Computed values

| Formula | Symmetry | Case | Method | Remark | Result |
|---|---|---|---|---|---|
| TiSeS4 | P2/m | on the lattice of ZrSeS4 | DD-RSH-CAM | - | calculated band gap 0.93 eV |
| Sc6AsN5 | P31m, trigonal | - | HSE06 | - | mean electron effective mass 1.01 electron masses |
| rutile VO2 | P42/mnm, tetragonal | -3% [110] uniaxial strain | MACE-MPA-0 (machine-learned potential) | - | energy relative to the unstrained cell 9.037 meV/atom; uniaxial stress, positive in tension -9.507 GPa |
| ZrIn2Ga | I4/mmm | - | HSE06 | - | elastic Debye temperature 346.1 K |
| GeSn11 | P31m, trigonal | +4.5% [0001]/[1-100] shear strain | r²SCAN | - | density of states within about 0.4 eV of the Fermi level 0.063 states/eV per atom; energy relative to the unstrained cell 4.629 meV/atom; shear stress 0.956 GPa |
| SnSi7C2 | Cm | - | mBEEF | doubtful: it includes the strain energy of another functional's geometry | formation energy 0.26 eV per atom |
| Ag2MoBr6 | R-3 | - | PBEsol+SOC | - | largest spin moment on one atom 1.816 μB; largest orbital moment on one atom, in size 0.063 μB |
| Pb3MgS4 | C2/m, monoclinic | +1% (001) biaxial strain | TPSSh | - | calculated smallest direct gap 1.805 eV |
| Sn3Br2I4 | P-3m1, trigonal | 4 GPa | r2SCAN0 | - | calculated band gap 2.61 eV |
| WTiO5 | Amm2, orthorhombic | -2% (010) biaxial strain | SevenNet-l3i5 (machine-learned potential) | - | volume 13.0 Å³ per atom |
| C10H11NTe | P-1, triclinic | 1 GPa | r2SCAN+D4+SOC | - | mean electron effective mass 1.96 electron masses |
| Pb3Cd2S5 | I4/mmm | -0.75% biaxial strain in the (100) plane | PBEsol | - | volume 23.3 Å³ per atom |